Computed values

crystal; case; theory; Q_Bader(Al), mean [e]; Q_Bader(Si), mean [e]; Q_Bader(Be), mean [e]; Q_Bader(N), mean [e]
zinc-blende-type AlN alloyed with Be and Si at cation fractions of 8.33% and 8.33%, respectively; σ = 0, single SQS configuration, Al40Be4Si4N48; r²SCAN+rVV10; 2.49; 3.14; 1.73; -2.48